DFT results

Ge2SSe [P21/c], two-dimensional structure, thickness 1 layer / r2SCAN+rVV10 (remark: doubtful: it relaxed to a cell whose proportions differ from the given one's by over 8%) / E_form -0.14 eV atom⁻¹
Ca6HfSe6S2 [I4/mmm] / LAK (remark: doubtful: it includes the strain energy of another functional's geometry) / E_form -2.13 eV atom⁻¹
IrGeP [Pmn21] / optB86b-vdW (remark: doubtful: it includes the strain energy of another functional's geometry) / E_form -0.49 eV atom⁻¹
RuBiSb [P21/c] / PBEsol / E_form -0.08 eV atom⁻¹
Ga2In6Sb5PAs2 [Cm] / r2SCAN / E_form -0.25 eV atom⁻¹
HfZr3N4 [P4/mmm] / PET-OMAD-S (machine-learned potential) / E_form -1.97 eV atom⁻¹
Rh2NiZn3 [P-3m1] / r2SCAN / E_form -0.39 eV atom⁻¹
Au6Mg5Cu3 [Amm2] / HSE06 (remark: doubtful: it includes the strain energy of another functional's geometry) / E_form -0.31 eV atom⁻¹
SrAl [P63/mmc] / OFR2 (remark: doubtful: it includes the strain energy of another functional's geometry) / E_form -0.24 eV atom⁻¹
CaZnP [C2/m] / PBEsol / E_form -0.78 eV atom⁻¹
HfNb2WN4 [P-6m2] / PBEsol / E_form -1.12 eV atom⁻¹
CsIF [I4/mmm] / HSE06 / E_form -1.87 eV atom⁻¹